Computed values

Q: What does HSE06 give for Ge8Se2TeS5 [Cm] (remark: doubtful)?
A: The photon energy at which the absorption coefficient reaches 10 μm⁻¹ is 0.992 eV, the optical reflectance for 589 nm light is 61.35 %, the 589 nm refractive index is 5.857, the k at 589 nm is 3.687, the 193 nm refractive index is 1.323 and the k at 193 nm is 2.125.

Task: estimate the PBEsol result for stannite Cu2CdSnS4 [I-42m].
Answer: photon energy at which the absorption coefficient reaches 10 μm⁻¹ 1.284 eV, optical reflectance for 589 nm light 23.65 %, 589 nm refractive index 2.719, k at 589 nm 0.644, 193 nm refractive index 2.177 and k at 193 nm 1.741

Task: estimate the PBEsol result for AgNa2AsS4 [Pmn21].
Answer: photon energy at which the absorption coefficient reaches 10 μm⁻¹ 1.975 eV, optical reflectance for 589 nm light 26.07 %, 589 nm refractive index 2.875, 193 nm refractive index 2.438 and k at 193 nm 1.344

Task: estimate the r2SCAN result for BaSrIn4O8 [Pm].
Answer: photon energy at which the absorption coefficient reaches 10 μm⁻¹ 3.923 eV, optical reflectance for 589 nm light 11.37 %, 589 nm refractive index 2.017, k at 589 nm 0.000, 193 nm refractive index 2.063 and k at 193 nm 0.651

Task: estimate the r2SCAN result for SnCa4Te5 [I4/mmm] (remark: doubtful: the k-mesh, or the interpolation on it, may be too coarse).
Answer: photon energy at which the absorption coefficient reaches 10 μm⁻¹ 1.804 eV, optical reflectance for 589 nm light 57.67 % and 589 nm refractive index 2.102

Task: estimate the r2SCAN result for wolframite-type scandium orthotantalate.
Answer: photon energy at which the absorption coefficient reaches 10 μm⁻¹ 4.908 eV, optical reflectance for 589 nm light 14.77 %, 589 nm refractive index 2.248, k at 589 nm 0.000, 193 nm refractive index 2.449 and k at 193 nm 1.587

Task: estimate the rev-vdW-DF2 result for ordered SnSe0.75S0.25 [Cm].
Answer: photon energy at which the absorption coefficient reaches 10 μm⁻¹ 1.080 eV, optical reflectance for 589 nm light 56.05 %, 589 nm refractive index 4.534, k at 589 nm 3.263, 193 nm refractive index 0.965 and k at 193 nm 1.792

Task: estimate the M05-2X result for wurtzite-stannite Cu2ZnGeS4 [Pmn21].
Answer: photon energy at which the absorption coefficient reaches 10 μm⁻¹ 5.153 eV, optical reflectance for 589 nm light 15.13 %, 589 nm refractive index 2.273, k at 589 nm 0.000, 193 nm refractive index 2.867 and k at 193 nm 0.681
In the lab, Cu2ZnGeS4 (phase not stated) shows a refractive index of 2.65 (at 886 nm, at photon energy 1.4 eV).